DFT results

At the TASK level, the (100) surface of Mg3Hf2TiN6 (space group C2/m) (6.6 Å film) shows a valence band maximum below the vacuum level of 3.48 eV.
According to r2SCAN meta-GGA, a 2D slab of InSbS (space group Cm, monoclinic) (number of layers: 1) (remark: doubtful) has a valence band maximum below the vacuum level of 6.72 eV.
At the TPSS level, the (100) Cd₂HgS₂Te surface (space group Imm2, orthorhombic) (thickness t = 12.9 Å) shows a valence band maximum below the vacuum level of 5.47 eV.
At the DFT (PBEsol) level, the (010) surface of Cd5SeTe4 (space group Imm2) (11.3 Å film) shows a valence band maximum below the vacuum level of 5.28 eV.
According to DFT-LDA, the (110) surface of TiSnS4 (space group Imma) (7.5 Å film) has a valence band maximum below the vacuum level of 6.16 eV.
According to rev-vdW-DF2, a 2D slab of RuSe₂ (space group C2/m, monoclinic) (2-layer slab) has a valence band maximum below the vacuum level of 5.01 eV.
According to HSE06 hybrid DFT, the (112̄0) InAlAsSb surface (space group P3m1, trigonal) (thickness t = 8.6 Å) has a valence band maximum below the vacuum level of 5.35 eV.
At the HSE06 hybrid DFT level, the (010) surface of CdHg4S5 (space group Cm) (8.3 Å film) shows a valence band maximum below the vacuum level of 6.17 eV.
At the DFT-LDA level, a sheet of In3GaSe3S (remark: doubtful) shows a valence band maximum below the vacuum level of 5.94 eV.
According to r2SCAN meta-GGA, the (100) Sr₂In₂O₅ surface (space group C2/m, monoclinic) (thickness t = 14.4 Å) has a valence band maximum below the vacuum level of 4.13 eV.
According to WC, the (010) BeZnS₂ surface (space group Pmn2₁, orthorhombic) (thickness t = 21.7 Å) has a valence band maximum below the vacuum level of 5.94 eV.
At the HSE06 hybrid DFT level, a (110)-oriented slab of K₂NiO₂ (ca. 11 Å thick, outermost nickel exchanged for iron) shows a valence band maximum below the vacuum level of 4.19 eV.
According to optB88-vdW, a sheet of Pt2Se3Te (space group P2/m) (1 layer) has a valence band maximum below the vacuum level of 5.28 eV.
According to HSE06 hybrid DFT, the (100) Cs₂PtF₄Cl₂ surface (space group I4/mmm, tetragonal) (thickness t = 13.9 Å) has a valence band maximum below the vacuum level of 7.82 eV.
According to HSE06 hybrid DFT, the (100) Sr₂Ti₂AsSbOF₂ surface (space group I4mm, tetragonal) (thickness t = 8.1 Å) has a valence band maximum below the vacuum level of 2.68 eV.
At the HSE06 hybrid DFT level, a (001)-oriented slab of Mg₂ZnO₃ (~13 Å slab cut parallel to the {100} planes of the cubic parent structure) shows a valence band maximum below the vacuum level of 5.77 eV.